{"formula": "non-crystalline HfO2 carrying 6.7 OH per nm² of surface", "case": "Hf atom (in C6H17HfN2O; bonded to O and 2 N, and to 3 O of the surface) of the adsorbed product of the step O-Hf(NEtMe)3* + H2O → O-Hf(NEtMe)2(OH)* + HNEtMe (earlier: Hf(NEtMe)4 binds at O-H and loses NEtMe as HNEtMe), θ = 0.84 nm⁻²", "xc": "r2SCAN ΔSCF on r2SCAN+rVV10 geometries", "remark": "its lab check passed, but had no case like this; one small patch, and a learned potential made the glass; the product may have lower forms; less sure for a transition metal in a compound", "Hf 4f7/2 binding energy shift relative to the substrate peak [eV]": -0.60, "initial-state term of ΔEB(Hf 4f7/2) relative to the substrate line [eV]": -0.74, "screening component of the substrate-referenced hafnium 4f7/2 binding-energy shift [eV]": 0.14}